With HSE06 without dispersion (on r²SCAN+rVV10's structures), we obtain for TeBr (C2/m) (scheme: MBD, parts: chains) a binding energy of chains in HSE06 without a dispersion term of -8 meV/Å.